Task: estimate the N12-SX result for a (100) slab of tetragonal AgBaNaSe4Sn (No. 82) (film thickness 3.7 Å).
Answer: computed smallest direct gap 2.861 eV

Task: estimate the HSE06 hybrid DFT result for a (010) slab of triclinic LiC2HO2 (No. 2) (film thickness 4.7 Å).
Answer: surface energy 0.27 J/m²

Q: What does DFT (PBEsol) give for a (001) slab of monoclinic Ag2Au5 (No. 15) (film thickness 11.2 Å)?
A: The density of states within about 0.2 eV of the Fermi level is 0.286 states/eV per atom.

Task: estimate the r2SCAN meta-GGA result for Sb_Sn in rhombohedral B2CoO6Sn (No. 148) (site fraction 1/4) (remark: doubtful).
Answer: net spin moment of the cell 11 μB

Q: What does r2SCAN meta-GGA give for the (11-20) surface of RuCo2Ni (P-6m2) (3.8 Å film)?
A: The surface energy is 2.52 J/m².

Q: What does HSE12s give for S substituting for O (next to 2 Ta) in Ba2FeTaO6 (P4/mmm) (1 in 24) (remark: not the ground state; doubtful)?
A: The net spin moment of the cell is 20 μB.

Q: What does r2SCAN meta-GGA give for a (11-20) slab of hexagonal AsC2Cr4Ge (No. 187) (film thickness 4.4 Å)?
A: The density of states within about 0.2 eV of the Fermi level is 0.520 states/eV per atom, the spin polarisation near the Fermi level is 34.03 % and the largest spin moment on one atom is 1.822 μB.

Q: What does PET-OMat-S (machine-learned potential) give for monoclinic AuCu2Ni8 (No. 12)?
A: The bulk modulus is 184 GPa.

Q: What does DFT (PBEsol) give for the (100) surface of UFe2Si2 (I4/mmm) (7.8 Å film) (remark: doubtful)?
A: The mean distance to the nearest neighbour is 2.356 Å, the distance between the film's outermost nuclei is 6.209 Å and the shortest distance between two atoms is 2.181 Å.

Q: What does sX-LDA give for rhombohedral AsGaSZn (No. 160)?
A: The computed band gap is 1.54 eV.

Task: estimate the r2SCAN+rVV10 result for TiIr2 (Cmmm).
Answer: computed band gap 0.00 eV

Q: What does r2SCAN meta-GGA give for a (11-20) slab of trigonal ordered GaP0.5Sb0.5 (No. 156) (film thickness 4.1 Å)?
A: The mean distance to the nearest neighbour is 2.403 Å, the distance between the film's outermost nuclei is 2.939 Å and the shortest distance between two atoms is 2.282 Å.